Within r2SCAN meta-GGA, TaN (P-6m2, No. 187) (WC-type phase, under pure shear stress on (10-11) along [-12-10]) is found to have a distance between the Ta-N neighbours that the load stretches most (at 17.5% shear strain) of 2.533 Å and a distance between the Ta-N neighbours that the load stretches most (at 21% shear strain) of 2.656 Å.